[DFT-r2SCAN] Sr2Au6ZnGe in C2/m: n(Ge 4p) per atom summed over filled states = 3.3, occupied Ge 4p band centre relative to EF = -3.47 eV
[r2SCAN+rVV10] NaAgPuCl5 in C2/c: Pu local moment = 4.70 μB
[DFT-r2SCAN] ZrTaNb3 in Cmcm: average atomic basin volume of zirconium from Bader analysis = 16.8 Å3, average atomic basin volume of tantalum from Bader analysis = 19.1 Å3, average atomic basin volume of niobium from Bader analysis = 19.5 Å3
[DFT-r2SCAN] monoclinic KPbB5O9 in P2_1/c: nearest-neighbour bond length d(B–O) = 1.34 Å, nearest-neighbour bond length d(Pb–O) = 2.27 Å, nearest-neighbour bond length d(K–O) = 2.63 Å
[DFT-r2SCAN] monoclinic LiGa(SeO4)2 in C2/m: formation energy = -1.19 eV/atom
[DFT-r2SCAN] ZrNiRhAu in Pmmm: modulus of rigidity = 89.5 GPa, Young's modulus = 233 GPa, Poisson's ratio = 0.30, calculated density = 12.2 g/cm^3, K = 197 GPa, A^U = 0.27
[r2SCAN+U] orthorhombic BaLa2CoO5 in Immm: Pugh's ratio B/G = 2.41, compressional wave velocity = 5.34 km s⁻¹, vt = 2.76 km s⁻¹, average elastic wave velocity vm = 3.09 km s⁻¹, Debye temperature θD = 368 K, glass limit of κ_lat = 0.97 W m-1 K-1
[DFT-r2SCAN] DyV6Sn6 in P6/mmm: ρλ product along the least favorable axis = 57.0 ×10⁻¹⁶ Ω m²
[DFT-r2SCAN] AgZn2Ga8 in C2/m: formation energy = 0.10 eV/atom
[DFT-r2SCAN] tetragonal LaNi2Si2N in I4/mmm: second-order elastic constant C11 = 216 GPa, second-order elastic constant C12 = 106 GPa, second-order elastic constant C13 = 122 GPa, second-order elastic constant C33 = 296 GPa, second-order elastic constant C44 = 82.6 GPa, second-order elastic constant C66 = 52.7 GPa
[DFT-r2SCAN] trigonal YAg2InO4 in P-3m1: average atomic basin volume of silver from Bader analysis = 22.6 Å3, average atomic basin volume of yttrium from Bader analysis = 12.2 Å3, average atomic basin volume of indium from Bader analysis = 12.4 Å3, average atomic basin volume of oxygen from Bader analysis = 13.9 Å3
[r2SCAN+rVV10] orthorhombic Ag2ZnBr2Cl2 in Pmn2_1: hole mass along the a-axis = 2.2 m_0, b-axis hole effective mass = 4.1 m_0, c-axis hole effective mass = 8.7 m_0